[r2SCAN with HSE06 band edges] cubic zirconium tungstate (P2₁3, cubic), interstitial hydrogen atom: zero phonon line (hole capture at charge 0) = 4.10 eV, relaxation energy (hole capture at charge 0) = 0.79 eV, mean phonon energy (hole capture at charge 0) = 99 meV, lower bound on the Huang Rhys factor (hole capture at charge 0) = 8.0, classical barrier to nonradiative capture (hole capture at charge 0) = 3.44 eV, emission peak if radiative (hole capture at charge 0) = 3.31 eV